{"compound": "intermetallic La2Ga2Sn3", "space_group": "C2/m", "method": "r²SCAN", "magnetic moment [μB/atom]": 0.00}
{"compound": "ScZr3", "space_group": "Pm-3m", "method": "Meep, on r2SCAN+rVV10", "wire-grid PER at 248 nm [dB]": 22.3, "WGP transmittance at 248 nm [%]": 51}
{"compound": "In3Se2 (indium selenide)", "space_group": "R-3m", "system": "(0001)-oriented surface", "method": "r2SCAN+rVV10", "work function Φ [eV]": 5.51}
{"compound": "PrNi4As2 (praseodymium nickel arsenide)", "space_group": "P4_2/mnm", "method": "r²SCAN", "elastic shear modulus [GPa]": 66, "Young's modulus of elasticity [GPa]": 172}
{"compound": "Ca2CoTaO6 (calcium cobalt tantalum oxide)", "space_group": "P2_1/m", "system": "temperature: 300", "method": "r²SCAN", "largest eigenvalue of κ_lat (r2SCAN, phonon BTE, T = 300 K) [W/m-K]": 7.59, "isotropic average of the lattice thermal conductivity tensor at 300 K without isotopic disorder (phonon Boltzmann equation, r2SCAN meta-GGA) [W/m-K]": 7.23, "fractional four-phonon contribution to the inverse lifetime of heat-carrying phonons at 300 K from Boltzmann transport theory at the r2SCAN level [%]": 4.0, "phonon MFP at 50% of cumulative κ_L at 300 K from the Boltzmann transport equation with r2SCAN [nm]": 53.3, "r2SCAN phonon thermal conductivity in the a direction at 300 K from Boltzmann transport theory [W/m-K]": 7.31, "κ_ph(300 K) parallel to b from the Peierls–Boltzmann equation at the r²SCAN level [W/m-K]": 7.59}
{"compound": "CsErCdTe3", "space_group": "Cmcm", "method": "Boltzmann equation in r2SCAN+rVV10", "off-diagonal share of the phonon thermal conductivity at 300 K (r2SCAN including dispersion interactions) [%]": 6.63, "anisotropy factor κ_lat(max)/κ_lat(min) at T = 300 K from the BTE with the r2SCAN meta-GGA": 3.50, "lattice contribution to the thermal conductivity along the least conducting axis at 300 K, calculated by solving the BTE with the r²SCAN functional [W/m-K]": 0.47, "mode-averaged phonon linewidth normalized by frequency at 300 K in r2SCAN with van der Waals corrections [%]": 2.1, "directionally averaged lattice thermal conductivity κ_L at 300 K from the r2SCAN phonon BTE [W/m-K]": 1.09}
{"compound": "CdAg2SiTe3S", "space_group": "Cm", "method": "HSE", "birefringence Δn (λ = 248 nm, HSE06 bands)": 0.374, "real part of the complex refractive index at 248 nm from HSE06 bands": 2.70}
{"compound": "PtCrSbO6", "space_group": "P21", "system": "gap: own, wavelength: 589, thickness: 50", "method": "r2SCAN+U with independent particles and r2SCAN+U's gap", "variation of the optical absorption onset with polarisation [eV]": 0.56, "absorption coefficient at 589 nm [per μm]": 4.27, "theoretical maximum solar cell efficiency for a film 50 nm thick [%]": 8.1, "IPA optical dielectric constant": 6.41}
{"compound": "rhombohedral lanthanum aluminium oxide", "space_group": "R-3c", "method": "HSE", "theoretical band gap E_g [eV]": 5.28, "measured": "band gap = 5.6 eV (perovskite)"}
{"compound": "stannite-type ZnCu2SiTe4", "method": "HSE", "HSE06 lattice thermal conductivity along the most conductive direction at 300 K [W/m-K]": 7.75}
{"compound": "Ba6BiP3 (barium bismuth phosphide)", "space_group": "P2_1/m", "system": "(1 0 -3)-oriented surface", "method": "r2SCAN+rVV10", "surface energy γ [J m⁻²]": 0.55}
{"compound": "Tl2Li2GeTe4", "space_group": "Fmm2", "method": "r2SCAN+rVV10", "remark": "without LO-TO splitting", "ω_max(Γ) [1/cm]": 377}
{"compound": "intermetallic MgAg3Sn", "space_group": "Cmcm", "method": "r2SCAN+rVV10", "ΔE_f [eV/atom]": -0.07}
{"compound": "In4SnSe8 (indium tin selenide)", "space_group": "R3m", "method": "HSE", "HSE06 minimum same-k energy spacing from the lowest conduction band to the next near the conduction band minimum (up to 5 eV) [eV]": 0.73}
{"compound": "Cs2ZrB2O6", "space_group": "R-3m", "method": "HSE", "theoretical band gap E_g [eV]": 5.17}
{"compound": "SnV3O9 (tin vanadium oxide)", "space_group": "P-1", "system": "temperature: 300", "method": "HSE", "four-phonon scattering fraction for heat-carrying phonons at 300 K (BTE, HSE06) [%]": 25.5, "phonon MFP at 50% of cumulative κ_L at 300 K from the HSE06 Boltzmann transport equation [nm]": 39.2}
{"compound": "thallium dodecahydro-closo-dodecaborate (Tl2B12H12)", "space_group": "Fm-3", "method": "r2SCAN+rVV10", "cell volume per atom [Å3/atom]": 11.4}
{"compound": "intermetallic BaAg3Al5", "space_group": "Cmcm", "system": "(1 3 1)-oriented surface", "method": "GGA-PBEsol", "surface energy γ [J m⁻²]": 0.99}
{"compound": "intermetallic FeCo4", "space_group": "I4/m", "method": "r2SCAN+DMFT at 600 K with a fixed double counting", "sensitivity of the electrical resistivity to a factor-of-ten decrease in the assumed scattering rate [%]": 17, "DMFT power factor in the paramagnetic state at 600 K [μW/(cm K²)]": 0.0, "κ_e(600 K) from paramagnetic DMFT [W/m-K]": 26.3}
{"compound": "Ga3AlN4", "space_group": "Pm", "method": "HSE", "theoretical band gap E_g [eV]": 3.76, "measured": "Al0.25Ga0.75N (alloy): optical gap = 4.2 eV (film, nanostructure, 10 K, approximate absorption edge, waveguide layer in GaN quantum dot heterostructure, photoluminescence excitation)"}
{"compound": "Cd2P3Cl", "space_group": "C2/c", "method": "Boltzmann equation in the hybrid HSE06", "relative coherence contribution to the lattice thermal conductivity at 300 K (BTE, HSE06) [%]": 4.29, "ratio of maximum to minimum directional lattice thermal conductivity at 300 K from the Boltzmann transport equation with HSE06": 1.70, "smallest principal value of the HSE06 BTE lattice thermal conductivity tensor at 300 K [W/m-K]": 1.82, "average phonon linewidth-to-frequency ratio at 300 K from the Boltzmann transport equation with HSE06 [%]": 2.71, "orientation-averaged phonon thermal conductivity at 300 K calculated with the HSE06 hybrid functional [W/m-K]": 2.39}
{"compound": "RbCuMnS2 (rubidium copper manganese sulfide)", "space_group": "Cmme", "method": "r²SCAN", "bulk modulus B [GPa]": 38}
{"compound": "pre-perovskite PbTiO3", "space_group": "I4/m", "method": "HSE", "magnetic moment [μB/atom]": 0.00}
{"compound": "Sc7Ir2Te2 (scandium iridium telluride)", "space_group": "Imm2", "method": "GGA-PBEsol", "cell volume per atom [Å3/atom]": 21.3}